{"compound": "Y3PN5", "space_group": "I4/mcm", "method": "r²SCAN", "slope of ln(magnetic moment) vs. ln(volume)": 0.13, "hydrostatic bulk modulus [GPa]": 167}
{"compound": "Sr2CoPdN", "space_group": "P4/mmm", "method": "r²SCAN", "slope of ln(magnetic moment) vs. ln(volume)": 0.75, "hydrostatic bulk modulus [GPa]": 68.2}
{"compound": "Ta3NbMn8", "space_group": "P3m1", "method": "r²SCAN", "slope of ln(magnetic moment) vs. ln(volume)": 1.96, "hydrostatic bulk modulus [GPa]": 117}
{"compound": "CaMnTi(PO4)3", "space_group": "Cc", "method": "r2SCAN+U", "slope of ln(magnetic moment) vs. ln(volume)": 0.14, "hydrostatic bulk modulus [GPa]": 128}
{"compound": "Co5Pt", "space_group": "Cmmm", "method": "r²SCAN", "slope of ln(magnetic moment) vs. ln(volume)": 0.32, "hydrostatic bulk modulus [GPa]": 210}
{"compound": "V4Zn", "space_group": "I4/mmm", "method": "r²SCAN", "slope of ln(magnetic moment) vs. ln(volume)": 3.88, "hydrostatic bulk modulus [GPa]": 134}
{"compound": "MnPd3Al4", "space_group": "P4/mmm", "method": "r²SCAN", "slope of ln(magnetic moment) vs. ln(volume)": 1.18, "hydrostatic bulk modulus [GPa]": 142}
{"compound": "Sc2InAl", "space_group": "Pmmm", "method": "r²SCAN", "slope of ln(magnetic moment) vs. ln(volume)": 0.71, "hydrostatic bulk modulus [GPa]": 76.4}
{"compound": "Mn2ZnC", "space_group": "R-3m", "method": "r²SCAN", "slope of ln(magnetic moment) vs. ln(volume)": 0.89, "hydrostatic bulk modulus [GPa]": 129}
{"compound": "V2FeGa", "space_group": "Ama2", "method": "r²SCAN", "slope of ln(magnetic moment) vs. ln(volume)": 2.97, "hydrostatic bulk modulus [GPa]": 150}
{"compound": "Y3Ru8B6", "space_group": "Fmmm", "method": "r²SCAN", "slope of ln(magnetic moment) vs. ln(volume)": 13.5, "hydrostatic bulk modulus [GPa]": 206}
{"compound": "Ti3Ir2Ga", "space_group": "P4/mmm", "method": "r²SCAN", "slope of ln(magnetic moment) vs. ln(volume)": 2.57, "hydrostatic bulk modulus [GPa]": 168}
{"compound": "Co5Ni3", "space_group": "I-4m2", "method": "r²SCAN", "slope of ln(magnetic moment) vs. ln(volume)": 0.43, "hydrostatic bulk modulus [GPa]": 223}
{"compound": "Ba2Rh4InSb3", "space_group": "P-4m2", "method": "r²SCAN", "slope of ln(magnetic moment) vs. ln(volume)": 2.99, "hydrostatic bulk modulus [GPa]": 93.2}
{"compound": "ScW2Mn9", "space_group": "C2", "method": "r²SCAN", "slope of ln(magnetic moment) vs. ln(volume)": 1.48, "hydrostatic bulk modulus [GPa]": 90.4}
{"compound": "Fe2CoPt3", "space_group": "Cmmm", "method": "r²SCAN", "slope of ln(magnetic moment) vs. ln(volume)": 0.34, "hydrostatic bulk modulus [GPa]": 219}
{"compound": "La2FeRuSi2", "space_group": "P-4m2", "method": "r²SCAN", "slope of ln(magnetic moment) vs. ln(volume)": 0.83, "hydrostatic bulk modulus [GPa]": 57.6}
{"compound": "Ti6AgBi2", "space_group": "P-62m", "method": "r²SCAN", "slope of ln(magnetic moment) vs. ln(volume)": 8.28, "hydrostatic bulk modulus [GPa]": 102}
{"compound": "Mn2Al3", "space_group": "I4/mmm", "method": "r²SCAN", "slope of ln(magnetic moment) vs. ln(volume)": 0.84, "hydrostatic bulk modulus [GPa]": 107}
{"compound": "ZrTi4Ir", "space_group": "C2/m", "method": "r²SCAN", "slope of ln(magnetic moment) vs. ln(volume)": 3.18, "hydrostatic bulk modulus [GPa]": 134}
{"compound": "CrTa2Te2Se4", "space_group": "Pc", "method": "r2SCAN+rVV10", "slope of ln(magnetic moment) vs. ln(volume)": 0.68, "hydrostatic bulk modulus [GPa]": 33.0}
{"compound": "Ta2Ni3Al", "space_group": "P63/mmc", "method": "r²SCAN", "slope of ln(magnetic moment) vs. ln(volume)": 2.70, "hydrostatic bulk modulus [GPa]": 213}
{"compound": "VCoRhGa", "space_group": "F-43m", "method": "r²SCAN", "slope of ln(magnetic moment) vs. ln(volume)": 0.29, "hydrostatic bulk modulus [GPa]": 212}
{"compound": "Zr2FeRu", "space_group": "Fm-3m", "method": "r²SCAN", "slope of ln(magnetic moment) vs. ln(volume)": 2.41, "hydrostatic bulk modulus [GPa]": 162}